DFT results

According to PET-MAD-S 1.6 (machine-learned potential), Fr6Te2SeS (P3) (remark: doubtful) has a mixing enthalpy with respect to P-6 Fr3TeSe and P-6 Fr3TeS of 10.24 meV/atom.